Calculations on a subsurface H interstitial at the Rh(211) stepped surface (most favorable subsurface site in the 2.15–4.3 Å depth range for the most weakly adsorbed atom at a coverage of 9.9 H atoms per nm² (7 per supercell), the rest left on the surface) with rev-vdW-DF2 yield a height of H above the clean surface's top atoms of -3.74 Å, a distance from H to the nearest Rh of 1.93 Å, a distance from H to the nearest other H of the layer of 4.55 Å and a Bader charge of H of -0.06 e.